Calculated properties

Crystal	Space group	Method	Result
tetragonal CoMnGaSe₄	P4₁22	r²SCAN	electric field gradient Vzz at Co -1.54 ×10²¹ V/m²; EFG asymmetry parameter η at the Co site 0.13; modulus of the cobalt nuclear quadrupole coupling e²Qq/h 15.6 MHz; max. NQR freq. (Co) 3.35 MHz; electric field gradient Vzz at Mn -0.70 ×10²¹ V/m²; EFG asymmetry parameter η at the Mn site 0.54
tetragonal Ca₂InGa	P4/mmm	r²SCAN	electric field gradient Vzz at Ca 0.10 ×10²¹ V/m²; EFG asymmetry parameter η at the Ca site 0.00; modulus of the calcium nuclear quadrupole coupling e²Qq/h 0.102 MHz; max. NQR freq. (Ca) 0.022 MHz; electric field gradient Vzz at In -2.29 ×10²¹ V/m²; EFG asymmetry parameter η at the In site 0.00
tetragonal Fe₂NiAl₄	I4/mmm	r²SCAN	electric field gradient Vzz at Al 2.97 ×10²¹ V/m²; EFG asymmetry parameter η at the Al site 0.52; modulus of the aluminum nuclear quadrupole coupling e²Qq/h 10.5 MHz; max. NQR freq. (Al) 3.01 MHz
tetragonal Sc₂Bi	I4/mmm	r²SCAN	electric field gradient Vzz at Bi -2.41 ×10²¹ V/m²; EFG asymmetry parameter η at the Bi site 0.00; modulus of the bismuth nuclear quadrupole coupling e²Qq/h 24.6 MHz; max. NQR freq. (Bi) 4.10 MHz
orthorhombic Sr₂NiSi₃	Pmm2	r²SCAN	electric field gradient Vzz at Ni -2.77 ×10²¹ V/m²; EFG asymmetry parameter η at the Ni site 0.32; modulus of the nickel nuclear quadrupole coupling e²Qq/h 10.8 MHz; max. NQR freq. (Ni) 5.51 MHz
monoclinic Ba₃(PO₄)₂	P2₁/c	r²SCAN	electric field gradient Vzz at P -0.38 ×10²¹ V/m²; EFG asymmetry parameter η at the P site 0.69
monoclinic La₄YSe₇	Cm	r²SCAN+rVV10	electric field gradient Vzz at Y -0.91 ×10²¹ V/m²; EFG asymmetry parameter η at the Y site 0.66
orthorhombic MgSe₂O₅	Pbcn	r²SCAN	electric field gradient Vzz at Mg -0.46 ×10²¹ V/m²; EFG asymmetry parameter η at the Mg site 0.34; modulus of the magnesium nuclear quadrupole coupling e²Qq/h 2.20 MHz; max. NQR freq. (Mg) 0.646 MHz; electric field gradient Vzz at Se -37.3 ×10²¹ V/m²; EFG asymmetry parameter η at the Se site 0.49